First-principles data

Compound; Space group; Case; Functional; Remark; Result
Na3ErCl6; C2/m; -; r2SCAN; 4f levels left out; calculated bandgap 5.90 eV
InZr2SbO8; C2/m; -; HSE06; -; calculated minimum direct band gap 4.00 eV
Br/Ge2/H slab under 1% compressive strain at a hole density of 5×10¹² cm⁻²; -; -; VASP (PBE, rigid bands); -; "Stark shift of the band gap 39 meV; gate bias -1.11 V; capacitance-equivalent oxide thickness 1.54 nm"
Ca2PdTl; Fm-3m; (331) surface; r2SCAN; -; specific surface energy 0.67 J/m^2
Eu2NBr; R-3m; -; r2SCAN; -; "crystal elongation from the Wulff construction 1; Wulff shape flatness 1.08; ⟨γ⟩_Wulff 0.49 J/m^2; ΔEf (5 nm particle) -1.518 eV per atom; Wadell sphericity of the Wulff polyhedron 0.87"
Li3OCl; Pm-3m; -; HSE06; -; calculated bandgap 6.42 eV
HfZr2; Cmcm; -; r2SCAN; -; magnetization M 0.00 μB per atom
3C-SiC:ClV⁺ with side Sn, back Sn and strain (%) = (−2, +2, −2); -; -; r2SCAN energies of spin-polarised determinants; -; E(S=0) − E(S=1) 0.063 eV
WSe2, doped with 10^20.6 cm⁻³ Ta, grown at 950 °C with anion share 0.3; -; -; VASP (PBEsol); in holes, at the solubility limit; log10 of the maximum achievable doping in cm⁻³ 21.13
TaOCl2; P2/m; (010) surface, atoms: as cut; r2SCAN+rVV10; -; "ionization energy (IE) calculated with a semilocal XC functional 7.05 eV; EA (semi-local DFT) 5.97 eV"
PaGeSe; I4/mmm; -; r2SCAN+rVV10; -; V/N 21.8 A^3/atom
ZnTe containing 10^19.9 As atoms/cm³, grown at 1000 °C and anion richness 0.3 (0 = anion-poor, 1 = anion-rich); -; -; our DFT code (r2SCAN); -; "log₁₀ of the free-hole density nh in cm⁻³ 19.90; log₁₀(solubility/cm⁻³) 20.42; supersaturation of the dopant -0.303 eV"
Ni2GaBi2; P-3m1; -; r2SCAN; -; "calculated density 9.34 g/cc; energy above the convex hull of competing phases 28 meV atom⁻¹; E_coh 3.51 eV per atom; total density of states (TDOS) at EF 0.37 per eV per atom"
double perovskite Ba2ScSbO6; -; (311) surface; r2SCAN; -; specific surface energy 1.46 J/m^2
NpAu2Si2; I4/mmm; -; r2SCAN; -; "largest local moment 3.84 μB; net magnetization 0.00 T; abs((N_↑ − N_↓)/(N_↑ + N_↓)) at EF 0.0 %; energetic preference for ferromagnetism over the lowest-lying alternative ordering -8 meV per magnetic atom"
La2MgAl2S7; P21; -; r2SCAN; -; magnetization M 0.00 μB per atom
ZnTe with 32% MgTe, doped with 10^18 cm⁻³ P, grown at 750 °C with anion share 0.6 and 10^−1 bar of hydrogen, annealed at 450 °C; -; -; VASP (PBEsol with hybrid band edges); -; "log₁₀ of the free-hole density nh in cm⁻³ 17.13; supersaturation of the dopant 0.0598 eV"
In4P3As/In4As3Sb (cation first, ε = +0.5% in In4As3Sb); -; -; VASP (PBE); positive if it keeps its carrier in the second material; "valence-band discontinuity ΔEV 0.185 eV; CBM offset 0.325 eV"
Ca3Al2Si6; P-3m1; (11-20) surface; r2SCAN; -; vacuum work function 3.95 eV
Cs2SiF6; Fm-3m; -; HSE06; -; calculated minimum direct band gap 9.33 eV
Bi2Pt2O7 pyrochlore; -; -; r2SCAN; -; formation energy per atom -0.98 eV per atom
RaBaPt2P2; P21; -; r2SCAN; -; formation energy per atom -1.18 eV per atom
TmCuS2; P2/m; -; r2SCAN; -; calculated density 6.25 g/cc
PbCl2-type BaBrCl; Pnma; -; r2SCAN+U ΔSCF, scaled to measurement; -; predicted lowest 4f → 5d excitation energy of Eu²⁺ 3.49 eV